First-principles data

According to r2SCAN+rVV10, a film of tetragonal CuBSe2(103) on tetragonal CuAlS2(103) has a W_sep of 1.80 J m⁻², a shortest interfacial contact distance of 1.94 Å and a potential step due to the interface dipole of -0.517 eV.
At the DFT-r2SCAN level, Be in Cu at 600 K shows a Gibbs energy of GB segregation of -0.409 eV, an E_seg at the most stable site of -0.595 eV and a solute misfit volume of -2.80 Å^3.
At the r2SCAN+rVV10 level, a film of rhombohedral Al4C3(0001) on hexagonal ZnO(0001)B, coincidence cell 2 shows a W_sep of 2.50 J m⁻², a shortest interfacial contact distance of 1.82 Å and a potential step due to the interface dipole of -1.97 eV.
According to r2SCAN+rVV10 with HSE06 band edges, F-43m AlAs(100) on I4/mcm SrS2(112) has a valence band offset ΔE_v (positive if lower in SrS2) of 0.376 eV and a conduction band offset ΔE_c (positive if lower in SrS2) of -0.0198 eV.
At the r2SCAN+rVV10 with HSE06 band edges level, a hexagonal YB2(10-11) contact on tetragonal Na2HgO2(001), coincidence cell 2 (remark: this method failed a lab check: a barrier's change between two metals on one substrate) shows an n-type Schottky barrier height of 0.577 eV and a p-type Schottky barrier height of 2.21 eV.
At the r2SCAN+rVV10 level, a film of cubic Ir(110) on orthorhombic Sn2S3(101) (remark: this method failed a lab check: work of separation) shows a W_sep of 2.74 J m⁻².
According to r2SCAN+rVV10 with HSE06 band edges, orthorhombic PbZrO3(100) on top of cubic InSb(110) has a valence band offset ΔE_v (positive if lower in InSb) of -1.15 eV and a conduction band offset ΔE_c (positive if lower in InSb) of 2.30 eV.
At the r2SCAN+rVV10 with HSE06 band edges level, a tetragonal TiAl(101) contact on trigonal Si3N4(10-10) (remark: this method failed a lab check: a barrier's change between two metals on one substrate) shows an n-type Schottky barrier height of 3.66 eV and a p-type Schottky barrier height of 2.48 eV.
At the r2SCAN+rVV10 level, a film of tetragonal GeO2(110) on tetragonal InGaAs2(100) [zincblende (110)] shows a W_sep of 1.31 J m⁻², a shortest interfacial contact distance of 2.16 Å and a potential step due to the interface dipole of 1.77 eV.
According to r2SCAN+rVV10, a film of cubic ScPt(110) on SiC(100) [F-43m] has a shortest interfacial contact distance of 2.05 Å.
At the r2SCAN+rVV10 with HSE06 band edges level, a tetragonal TaO2(100) contact on tetragonal HfO2(100) (remark: this method failed a lab check: a barrier's change between two metals on one substrate) shows an n-type Schottky barrier height of 1.17 eV and a p-type Schottky barrier height of 5.13 eV.
At the r2SCAN+rVV10 level, a film of orthorhombic Si2CN4(100) on cubic GaSb(110) shows a W_sep of 0.766 J m⁻², a shortest interfacial contact distance of 1.95 Å and a potential step due to the interface dipole of 0.965 eV.
At the r2SCAN with hybrid band edges level, amorphous Ge2Sc2O7 on GaN (remark: a learned potential made the glass) shows a valence band offset ΔE_v (positive if lower in Ge2Sc2O7) of 1.17 eV.
According to r2SCAN with HSE06 band edges, the LuPt–Al2O3 interface (remark: a learned potential made the glass; doubtful) has a p-type Schottky barrier height of 4.64 eV.
According to r2SCAN+rVV10 with HSE06 band edges, I4/mmm Rb2HgO2(001) on I4/mcm TlInSe2(211) has a valence band offset ΔE_v (positive if lower in TlInSe2) of -0.990 eV and a conduction band offset ΔE_c (positive if lower in TlInSe2) of 1.45 eV.
At the r2SCAN+rVV10 level, a film of bcc Ta(110) on trigonal La2O2S(0001), coincidence cell 2 shows a shortest interfacial contact distance of 2.00 Å and a potential step due to the interface dipole of 2.78 eV.